First-principles data

Ti₃Cu [I4/mmm, tetragonal] by DFT-HSE06 => theoretical band gap 0.0 eV
Sc₂InN₃ [I4/mmm, tetragonal], biaxially strained by +0.75% in the (001) plane by DFT-HSE06 => theoretical band gap 1.6 eV
Na₃Ag₂AuF₆ [C2/m, monoclinic], biaxially strained by +1.6% in the (001) plane by DFT-HSE06 => theoretical band gap 3.5 eV
TaCu₃ [Pm3̄m, cubic] by HSE12 => theoretical band gap 0.0 eV
Cs2RbScF6 [Fm-3m] by DD-RSH-CAM => theoretical band gap 12.8 eV
Ti₃InC [Cmmm, orthorhombic], keeping the Ti₃InN lattice by DFT-PBEsol => theoretical band gap 0.0 eV
SP2O6F2 [P-3] by DD-r2SCANH => theoretical band gap 6.0 eV
K₃Cu₃P₂ [R3̄m, rhombohedral] by DFT-HSE06 => theoretical band gap 2.1 eV
Y4Pt3Pd [P4/mmm] by HISS => theoretical band gap 0.0 eV
LuInSe₂ [R3m, rhombohedral], biaxially strained by -0.5% in the (0001) plane by OFR2 => theoretical band gap 0.6 eV
CsTlO₂ [R3̄m, rhombohedral], biaxially strained by -0.75% in the (0001) plane by DFT-HSE06 => theoretical band gap 2.2 eV
NiSe₂ [P3̄m1, trigonal], biaxially strained by -2.4% in the (0001) plane by HISS+SOC => theoretical band gap 0.0 eV
YInGa₂N₄ [I4̄, tetragonal], biaxially strained by -2.4% in the (001) plane by WC => theoretical band gap 1.4 eV
TiP [P-6m2] by DFT (LDA) => theoretical band gap 0.0 eV
SrFe₂PAs [I4mm, tetragonal] by DFT-r2SCAN => theoretical band gap 0.0 eV
CsSnBr₃ [R3̄c, rhombohedral] by WC => theoretical band gap 0.7 eV